{"compound": "MgIn2O4", "space_group": "Imma", "system": "electrons", "method": "r²SCAN + spin-orbit coupling", "Seebeck coefficient at 600 K (doping 1e+18 per cm³) [μV/K]": -404, "Seebeck coefficient at 600 K (doping 1e+19 per cm³) [μV/K]": -214, "Seebeck coefficient at 600 K (doping 1e+20 per cm³) [μV/K]": -72}
{"compound": "AgCO₂", "space_group": "No. 14", "method": "r2SCAN", "strongest Raman line [cm-1]": 1408, "strongest Raman line percent of area": 16, "strongest Raman line efficiency [×10⁻⁹ per cm per sr]": 150, "total Raman efficiency [×10⁻⁹ per cm per sr]": 910, "mean electronic permittivity": 3.81}